Calculated properties

hexagonal FeInO3 by r2SCAN+rVV10 -> shear modulus G 74 GPa, Young's modulus (Y) 196 GPa
(112)-oriented Pt5InSi surface (P4/mmm) by r2SCAN -> vacuum work function 5.14 eV
YBi2O4Br (P4/mmm) by DD-r2SCANH with spin-orbit coupling -> calculated electronic band gap 2.64 eV
Ni2HfSb (P63/mmc), neutral Ni vacancy (VNi) by r2SCAN -> vacancy-induced Δμ_tot 0.00 μ_B